Calculated properties

GGA-PBEsol predicts that KPrS2 (space group R-3m) (-1.6% biaxial strain in the (0001) plane) has an out-of-plane strain ε_⊥ for the (0001) orientation of 1.237 %.

HSE gives Al2As3Ga (space group P3m1) (+1.2% biaxial strain in the (0001) plane) an out-of-plane strain ε_⊥ for the (0001) orientation of -0.581 %.